optB88-vdW run on rhombohedral silver iridium sulfide (AgIrS2) in R-3m, no. 166 finished: V/N = 20.0 Å³/atom
AM05 run on orthorhombic intermetallic TiTaMo6 in Amm2, no. 38 finished: V/N = 15.5 Å³/atom
PBEsol run on orthorhombic hafnium niobium tantalum germanide (Hf3NbTa4Ge4) in Amm2, no. 38 finished: V/N = 17.6 Å³/atom
r²SCAN run on tetragonal mercury tin selenide (Hg4SnSe5) in I4/mmm, no. 139 finished: frequency of the lowest Γ-point optical mode (negative values denote imaginary frequencies) = 23.86 cm^-1
HSEsol run on tetragonal As1 In4 N2 P1 in I-4, no. 82, +3% (001) biaxial strain finished: V/N = 20.2 Å³/atom
PBEsol run on hexagonal C1 Co1 N2 in P63/mmc, no. 194 finished: density = 4.803 g/cm³, mean NN distance = 1.430 angstrom, unit cell dimension a = 2.937 angstrom, c-axis lattice parameter = 9.162 angstrom, avg. NN distance at the Co site (6 neighbors) = 1.993 angstrom
HSE06 run on monoclinic zinc tungsten oxide (ZnWO4) in C2/c, no. 15 finished: calculated lowest direct bandgap = 4.765 eV
r²SCAN run on monoclinic Al2 As1 In1 Sb2 in Cm, no. 8 finished: c-axis lattice parameter = 10.70 angstrom, density = 4.646 g/cm³, mean NN distance = 2.634 angstrom, mean interatomic distance between arsenic and its 4 nearest neighbouring atoms = 2.608 angstrom
r2SCAN+D3(BJ) run on 1T-SnSe2, +2.25% uniaxial strain parallel to [1-100] (remark: without LO-TO splitting) finished: top zone-centre optical mode = 246 cm^-1
r²SCAN run on tetragonal intermetallic La2RhGa in P4/mmm, no. 123 finished: calculated electronic band gap = 0.00 eV
SevenNet-0 (machine-learned potential) run on rhombohedral Hg1 Mg3 S2 Se2 in R3m, no. 160 finished: incompressibility = 48 GPa
HSE06 run on monoclinic sodium lithium cadmium oxide (NaLiCd3O4) in Cm, no. 8 finished: calculated lowest direct bandgap = 1.832 eV
EAM (force field) run on tetragonal intermetallic PtAgCu6 in P4/mmm, no. 123 finished: V/N = 12.7 Å³/atom
SevenNet-l3i5 (machine-learned potential) run on Ti2Co2NiAl in P2/m (remark: doubtful: it relaxed to a cell whose proportions differ from the given one's by over 8%) finished: V/N = 12.7 Å³/atom
r2SCAN+D4+SOC run on rhombohedral Al3 As1 Ga1 Sb3 in R3m, no. 160, -3% uniaxial strain parallel to [1-100] finished: calculated lowest direct bandgap = 0.391 eV
PET-OMat-S (machine-learned potential) run on triclinic silver zinc indium sulfide (AgZn3InS5) in P1, no. 1, pressurized to 3 GPa finished: V/N = 21.1 Å³/atom